Simulation summary

At the DFT-PBEsol level, Ge₂PbSi₁₆Sn (Pm, monoclinic) (remark: doubtful: it includes the strain energy of another functional's geometry) shows an energy of mixing ΔE_mix (reference states: SnGeSi₈ and PbGeSi₈, both in space group R3m) of 0.254 meV per atom.